Formula	Symmetry	Functional	Energy width ΔE of the hyperbolic window [eV]	⟨ε2^inter⟩ (800–2500 nm)
Y₂Ag₂GeSi	P6̄m2	DFT-r2SCAN	0.16	25
Sc₂Pt₄Al₃	Cmce	DFT-r2SCAN	0.00	41